First-principles data

In2SSc2 [R-3m] by DFT-LDA → average volume per atom 21.1 A^3/atom
SrAl2O4 [Fd-3m] by rigid-ion Morse (force field) → Hill-averaged shear modulus GH 11.63 GPa, Young's modulus (Voigt–Reuss–Hill average) 34.08 GPa, C11 162.2 GPa, C12 161.4 GPa, C44 36.89 GPa, polycrystalline Poisson's ratio ν (Hill average) 0.465
RhV7 [Im-3m] by r²SCAN-L → electronic density of states near the Fermi level (within about 0.2 eV) 1.292 states/eV per atom
BeCd2SeTe3Zn [Amm2] by r²SCAN+SOC → ΔEf -0.56 eV atom⁻¹
Ag2BGaSe3Te [P1] by r2SCAN meta-GGA → mh* (harmonic average over directions) 0.269 m_e, Hill-averaged shear modulus GH 18.45 GPa, Young's modulus (Voigt–Reuss–Hill average) 49.35 GPa, highest Γ-point phonon frequency of the simulation cell 539.3 cm⁻¹, excess enthalpy over a mechanical mixture of I-4 Ag2GaBSe4 and I-4 Ag2GaBTe4 8.288 meV/atom, polycrystalline Poisson's ratio ν (Hill average) 0.337
MoV2 [Fmmm] by optB86b-vdW → electronic density of states near the Fermi level (within about 0.2 eV) 1.133 states/eV per atom, Fermi-surface average of vF 4.407 10⁵ m/s
Hf2MgO5 [Cmcm] by HISS → computed Eg^dir 7.304 eV
B2 LiPd, +3% biaxial strain in the (111) plane by HSE06 hybrid DFT → electronic density of states near the Fermi level (within about 0.2 eV) 0.167 states/eV per atom, Fermi-surface average of vF 13.74 10⁵ m/s, strain energy 9.325 meV/atom, average in-plane normal stress (+ tensile, − compressive) 3.773 GPa
BaHgSb2Sr [Cmc2_1] by r2SCAN meta-GGA → conduction-band effective mass 0.12 m_e
L12 Ni3V by SevenNet-l3i5 (machine-learned potential) → lowest zone-center optical phonon frequency (negative if imaginary) 168.9 cm⁻¹
table salt [Cmcm] by rev-vdW-DF2 → computed energy gap 4.48 eV; vs experiment: NaCl (NaCl type, Fm-3m): band gap 8.5 eV
ordered Ba0.5Sr0.5InO3 [Fm-3m] by HSE06 hybrid DFT (remark: doubtful: the cell and its end members may not have kept one structure) → excess enthalpy over a mechanical mixture of Pm-3m BaInO3 and Pm-3m SrInO3 3.555 meV/atom